* VFe2S4 (#6): PET-OMat-S (machine-learned potential) K0 50 GPa
* MgZn2S2Se (#44): DFT (PBEsol) K0 66 GPa
* Sc3SiSe2 (#71): hybrid DFT (HSE06) K0 85 GPa
* ScZrNi4Al2 (#187): DFT (PBEsol) K0 145 GPa